DFT results

We ran r²SCAN+rVV10 on ZnO with the sodium chloride structure (stress-free, space group Fm-3m) (remark: not checked against measurements) and found that its mean bond length of Zn is 2.129 Å, its shortest bond of Zn is 2.129 Å, its effective coordination number of Zn is 6, its largest displacement of Zn from its ideal site is 0.00 Å and its largest displacement of O from its ideal site is 0.00 Å.